Simulation summary

ordinary Ge–Ge bond carrying an added H atom near the GeO<sub>2</sub>/Ge(001) interface, with the GeO<sub>2</sub> nitrided, located in Ge, interface 2 at a distance of 1.1 Å / HISS (remark: one site in one model; shallow levels aren't counted; the passivant doesn't stay bonded at the defect; the defect moves or rebonds away from this site; its depth differs with its charge) / thermodynamically stable charge state with the Fermi level at the Ge valence band maximum: 1 e / stable charge q with the Fermi energy at the bottom of the Ge conduction band: -1 e
V_Ge close to the interface between pseudomorphic Ge and Si(001), 0.7 Å into the Ge from interface 1, at a site bonded to 2 Ge + 2 Si / TASK (remark: one site in one model; shallow levels aren't counted) / thermodynamically stable charge state with the Fermi level at the Ge valence band maximum: -1 e / stable charge q with the Fermi energy at the bottom of the Ge conduction band: -2 e